First-principles data

formula & space group & functional & V/N [Å3/atom] \\
\hline
tetragonal lead titanium niobium oxide Pb2TiNbO6 & P4/mmm & MACE-MPA-0 (machine-learned potential) & 13 \\